Simulation summary

HgZnPb2Te4 (P2/m) / DFT-r2SCAN / lattice parameter a: 7.643 Å / b lattice parameter: 4.386 Å / cell parameter along the c axis: 7.642 Å / crystal density: 8.194 g/cm^3 / ⟨d_NN⟩: 3.035 Å / mean interatomic distance between zinc and its 6 nearest neighbouring atoms: 2.960 Å
Au4Ti (I4/m) / DFT-PBEsol (remark: doubtful: the average over energy may be far from the value at the Fermi level itself, and can even change the other way) / average DOS within approximately ±0.2 eV of the Fermi level: 0.690 states/eV per atom
CuTiO3 (copper titanate) (P-1), fluorine-for-oxygen substitution (site 3 of 3), substitution level 1/18 / r2SCAN+D3(BJ) (remark: doubtful) / net μ_spin per cell: 0.360 μB / maximum local spin moment: 0.622 μB
AuRhZr (I4mm) / HISS / calculated E_g: 0.0 eV
Al6Pd4Ca (P-6m2), nickel-for-palladium substitution (9-fold site), substitution level 1/12 / mBEEF / average DOS within approximately ±0.4 eV of the Fermi level: 0.337 states/eV per atom
Mo5VGe2 (P-4m2), neutral vanadium-site vacancy, 32-atom cell, μ_i = μ_i(pure element) / DFT-PBEsol (remark: doubtful) / E_f: 2.7 eV
Ga4CoBa (Pmma), gold-for-cobalt substitution, substitution level 1/4 / OFR2 / average DOS within approximately ±0.4 eV of the Fermi level: 0.405 states/eV per atom
chalcopyrite zinc tin antimonide, lead-for-zinc substitution, substitution level 1/10 / r2SCAN+rVV10 (remark: doubtful: it includes the strain energy of another functional's geometry) / substitution energy: 1.3 eV
TiNiSi-type PtTiGe, (0 1 0) surface plane, 5.8 Å slab / MS-PBEl / average DOS within approximately ±0.2 eV of the Fermi level: 0.859 states/eV per atom
CdC4N2H4Cl2 (C2/m), (1 0 0) surface plane, 17.3 Å slab / DFT-HSE06 / ionisation energy: 7.3 eV
BiNa4Rb8As3 (Imm2) / DFT-r2SCAN (remark: doubtful) / hole effective mass (harmonic mean over directions): 0.676 m0
Sn2GaAu7Sb2 (I4/mmm), neutral gold-site vacancy (10-fold site), simulation box of 24 atoms / DFT-PBEsol / average DOS within approximately ±0.4 eV of the Fermi level: 0.438 states/eV per atom
PbAg2Br4 (C2/m) / DFT-HSE06 / calculated maximum gap around the Fermi energy: 3.432 eV / calculated gap between the highest occupied and lowest unoccupied levels: 3.432 eV
Ti4Co16Cu3Ni (P-43m) / EAM (force field) / isotropic aggregate V_S: 2.852 km/s / Debye temperature derived from elastic moduli: 409.0 K
AgPdSrBa (F-43m), (1 1 0) surface plane, 13.5 Å slab / MS1 (remark: doubtful: it includes the strain energy of another functional's geometry) / surface energy σ: 0.4 J/m^2
A15 CoV3, niobium-for-vanadium substitution, substitution level 1/24 / r2SCAN+rVV10 / substitution energy: 0.6 eV